DFT results

Task: estimate the r²SCAN with HSE06 band edges result for a vanadium-for-calcium substitution in orthorhombic Ca2Ge (dicalcium germanide) (Pnma) (site 4c at 0.15 0.25 0.58, in the growth that favours it most).
Answer: defect formation energy at the valence band maximum (q = -3) 4.08 eV

Q: What does r2SCAN meta-GGA give for a tetragonal Mo2RuTi2(0 0 1) slab (I4/mmm) (terminated by half a plane of Ru over Ti)?
A: The out-of-plane displacement of outer ruthenium atoms (positive away from the slab centre) is -0.29 Å.

Task: estimate the HSE06 hybrid DFT result for a vacancy–magnesium defect pair (Vac_O–Mg_Cu) in cubic Cu2O (copper(I) oxide) (Pn-3m) (remark: Mg_Cu–v_O(+1) has rearranged away from the named sites; shallow levels aren't counted).
Answer: highest thermodynamically stable charge state 1 e

Q: What does r²SCAN+rVV10 with HSE06 band edges give for an antimony interstitial (Sb_i) in chalcostibite-type copper antimony diselenide (in the growth that favours it most) (remark: further charges may be stable)?
A: The defect formation energy E^f for a mid-gap Fermi level is 1.91 eV.